Calculated properties

r2SCAN meta-GGA predicts that ordered Sr0.5Ca0.5Rh2 (P-3m1) has a rigidity modulus of 52 GPa and a modulus of elasticity of 137 GPa.